First-principles data

Compound	Space group	Method	Magnetization M [μB/atom]
Al2MoO5	P21/c	r²SCAN	0.00
BaInNb2N5	P63/mmc	r²SCAN	0.00
SO	P212121	r²SCAN+rVV10	0.00
W3SiN6	P-6m2	r²SCAN	0.00
Li2GeS3	Cmc21	r²SCAN	0.00
MoMnRu6	P-6m2	r²SCAN+rVV10	0.16
Ni2WO6	P312	r²SCAN+U	0.22
BaSi(PO4)2	C2/m	r²SCAN+rVV10	0.00
Sr2Cu3Co2N3	P4mm	r²SCAN	0.00
Ni2FeSbO6	R3	r²SCAN+U	0.00
HfVPt6	Fm-3m	r²SCAN	0.21
CuGe2Sb2	I41/amd	r²SCAN+rVV10	0.00
ZnHfRuO6	P6322	r²SCAN	0.22
Sc2SnO5	P-1	r²SCAN+rVV10	0.00
Al2MoTe4	P21/m	r²SCAN+rVV10	0.00
RuIrO5	C2/m	r²SCAN+rVV10	0.00
Heusler Co2MnSb	Fm-3m	r²SCAN	1.50
Sc4Se5	C2/c	r²SCAN+rVV10	0.00
Ga3VO6	R-3	r²SCAN+U	0.00
ScSb2	P4/nmm	r²SCAN+rVV10	0.00
Mn3Be	Fm-3m	r²SCAN	0.96
YFeGeH	P4/nmm	GGA-PBEsol	0.00
SrNiHf2O6	Pm	r²SCAN+U	0.00
TiO2(CO2)	C2	r²SCAN+rVV10	0.00
SrCa3Ti3VN8	Pmm2	r²SCAN	0.00
SrNbWO6	P4/mmm	r²SCAN	0.00
ScCoGe	Pnma	r²SCAN	0.00
Mn5AgAs2	P2/c	r²SCAN+rVV10	0.00
ScNiAg3Bi3	Pmm2	r²SCAN+rVV10	0.00
LaThCo2Ni8	P6/mmm	GGA-PBEsol	0.35
Ga6AlAs7	R3m	r²SCAN	0.00
BaPbCr2O5	P21	r²SCAN+U	0.00